Simulation summary

Ba-Ca-Au compound Ba2CaAu (R3m), neutral native Ba interstitial, 28-atom cell, from the pure elements | GGA-PBEsol (remark: doubtful: the cell, or its vacuum, may be too small for this result) | formation energy -0.2 eV
ScSe (P63/mmc), neutral Se vacancy (site 2 of 2), 32-atom cell | SG4 | average DOS within approximately ±0.4 eV of the Fermi level 0.490 states/eV per atom
cesium beryllium chloride CsBeCl3 (C2/m) | r²SCAN | hole effective mass mh* harmonically averaged over directions 4.474 m₀
V-Rh-Pt compound V5RhPt4 (P4/mmm), (110) surface, 5.7 Å film | r²SCAN | surface energy 2.8 J/m2
stannite copper zinc tin sulphide, Mo substituting for Zn, 1 in 5 | r2SCAN+rVV10 | ΔE_sub 2.4 eV
WCrB2 (I41md), (110) surface, 5.3 Å film | GGA-PBEsol | surface energy 3.2 J/m2
iron nickel boride FeNiB (Ima2) | GGA-PBEsol | average DOS within approximately ±0.4 eV of the Fermi level 0.811 states/eV per atom | spin polarization near the Fermi level -39.01 % | maximum site-projected spin moment 1.852 μB
AlGa3Ge4Se4 (Pm) | r2SCAN+D3(BJ) | hole effective mass mh* harmonically averaged over directions 0.202 m₀ | shear modulus (VRH average) 23.42 GPa | E_VRH 58.08 GPa | E_mix (ref. GaGeSe and AlGeSe, both R-3m) -1.885 meV atom⁻¹ | VRH Poisson's ratio 0.240
MnBiS2Cl (Pnma), (010) surface, 5.7 Å film | PBEsol+DMFT (remark: not the ground state) | largest paramagnetic-state d-shell local moment at long times 4.832 μB | maximum instantaneous local moment of a d shell 4.850 μB
SnSSe (P63mc), 2D form, 1 layer | r2SCAN+D3(BJ) | cleaving energy 0.3 J/m2
Ca-Pt-Pd-In compound CaPtPdIn (F-43m) | GGA-PBEsol | average DOS within approximately ±0.2 eV of the Fermi level 0.472 states/eV per atom | mean Fermi speed 7.265 10⁵ m/s | shear modulus (VRH average) 20.72 GPa | E_VRH 58.43 GPa | C11 115.2 GPa | C12 104.6 GPa
calcium zinc oxide Ca2ZnO3 (Immm), (010) surface, 14.0 Å film | r2SCAN+D3(BJ)-ATM | valence band maximum below the vacuum level 4.3 eV